[PBE0] ScZnInO4 (R3m), -2.4% uniaxial strain along [11-20], other dimensions held: theoretical band gap = 4.26 eV